Benchmark for Al2O3 (P63/mmc)

Density: expt.: 3.35 g/cm³ (χ) | calculated: DFT-HSE06 3.764 g/cm³; DFT-r2SCAN 3.751 g/cm³; DFT-PBEsol 3.722 g/cm³
Lattice constant a: expt.: 5.63 Å (χ) | calculated: DFT-PBEsol 3.021 Å; DFT-HSE06 3.005 Å; DFT-r2SCAN 3.007 Å